First-principles data

Li2TaNbO6 (R-3) by DFT (PBE) → formation enthalpy -2.63 eV per atom
Cd2Zn3S3Se2 (R3m) by PET-OMat-S (machine-learned potential) → formation enthalpy -0.69 eV per atom